First-principles data

TiRu7 (Fm-3m) | r²SCAN | theoretical energy band gap 0.0 eV
rhombohedral GaSF (R3m), at 6 GPa | rVV10 | theoretical energy band gap 2.9 eV
tetragonal Al4Ir5Nb (P4/mmm) | PBEsol+DMFT | theoretical energy band gap 0.0 eV
hexagonal Zn6TiSc2 (P6/mmm) | HSE06 | theoretical energy band gap 0.0 eV
hexagonal Al5Ga (P-6m2) | HSE06 | theoretical energy band gap 0.0 eV
trigonal ZnHg2SSe2 (P3m1) | r²SCAN+SOC | theoretical energy band gap 0.0 eV
Sr2Ti2SnO8 (C2/m) | GW (G0W0 from PBEsol) | theoretical energy band gap 5.2 eV
tetragonal MgNaAsO4 (I-4) | HSE12s | theoretical energy band gap 6.2 eV
NaBiSn2O6 (Imm2) | HSE06 | theoretical energy band gap 3.6 eV
tetragonal LaBaS2F (P4/nmm), -0.5% biaxial strain in the (100) plane | HSE06 | theoretical energy band gap 1.3 eV
α-SnWO4, +0.5% biaxial strain in the (001) plane | HSE06 (remark: doubtful: two programs disagree under PBEsol) | theoretical energy band gap 2.4 eV; vs experiment: unstrained SnWO4 (α, orthorhombic, Pnna): band gap 1.7 eV
tetragonal Al4GaN5 (I4/m) | HSE06 | theoretical energy band gap 4.9 eV